compound & system & functional & remark & number of contacts per unit area between film Sc and electrode Ti atoms [per nm²] & min. contact length (film Sc to electrode Ti) [angstrom] & average Sc–Ti contact length (Sc in the film, Ti in the electrode) [angstrom] & number of contacts per unit area between film Al and electrode Ti atoms [per nm²] & min. contact length (film Al to electrode Ti) [angstrom] & average Al–Ti contact length (Al in the film, Ti in the electrode) [angstrom] \\
\hline
wurtzite Al0.67Sc0.33N(0001) film sandwiched between Ti-terminated TiN(111) electrodes under short-circuit conditions & 8 cation planes thick, ordered alloy with zigzag chains of the rarer cation, rock-salt TiN strained to fit the film, single domain, with 1/3 F added for each outermost cation at its top interface, polarized away from the top interface, at the interface that the polarization points toward & r2SCAN+rVV10 & not checked against measurements; the electrode is strained by up to 5.6%; an interface reacted & 25.3 & 2.78 & 3.69 & 21.7 & 3.01 & 3.03 \\